First-principles data

1. Rh₂ScSn₂ (P4/nmm), non-spin-polarized: r²SCAN volume 20.0 Å3/atom